compound  symmetry  case  method  remark  result  measured
calcium fluoride (CaF2)  Fm-3m  -1.5% uniaxial strain along [110]  DFT-r2SCAN  -  calculated density 3.241 g cm⁻³; nearest-neighbor distance averaged over all atoms 2.339 Å; shortest Ca–neighbor distance in the first coordination shell 2.339 Å; longest Ca bond length in the first coordination shell 2.363 Å; mean transverse strain ε_trans 0.475 %  unstrained CaF2 (cubic, Fm-3m): density 3.18 g/cm³ (293 K)
Sc3Pd2Ni  P4/mmm  -2% uniaxial strain along [110]  r2SCAN+SOC  -  volume per atom 17.0 Å3/atom  -
Cu5In  P-6m2  -  DFT-HSE06  -  E_f 0.17 eV/atom  -
InSb2O4Br  P4/mmm  -  DFT-HSE06  -  calculated band gap 1.76 eV  -
Pb2SeTe  R-3m  +3% biaxial strain in the (0001) plane  DFT-r2SCAN  without LO-TO splitting  highest-frequency Γ mode without LO–TO splitting 132 cm^-1  -
ZrGa2  P6/mmm  +1.5% shear strain between [0001] and [11-20]  SOGGA  doubtful  average Fermi velocity 4.957 10⁵ m/s  -
NbCrN  P4/nmm  +1% uniaxial strain along [001]  r2SCAN+SOC  -  electronic density of states near the Fermi level (within about 0.2 eV) 0.360 states/eV per atom; strain energy 1.556 meV/atom; uniaxial stress (tension positive) 4.332 GPa  -
RbYIn2Br6  R3  -  DFT-HSE06  -  calculated direct gap E_g,dir 3.837 eV  -
La2CuOsSi6  Amm2  -  r2SCAN+SOC  -  electronic density of states near the Fermi level (within about 0.4 eV) 0.310 states/eV per atom; alloy formation enthalpy from the I4mm parent compounds LaCuSi3 and LaOsSi3 -23.64 meV/atom  -
CsRbCd2P2  P4mm  +0.8% biaxial strain in the (001) plane  DFT-PBEsol  without LO-TO splitting  highest-frequency Γ mode without LO–TO splitting 242 cm^-1  -
VPd3  Pm-3m  +0.75% uniaxial strain along [111]  MEAM (force field)  not the ground state  strain energy 0.611 meV/atom; uniaxial stress (tension positive) 1.802 GPa  -
CuAl2Se3Br  Cm  -  LDA+U  -  average high-frequency dielectric constant 5.872; n_avg (long-wavelength limit, mean over directions) 2.423  -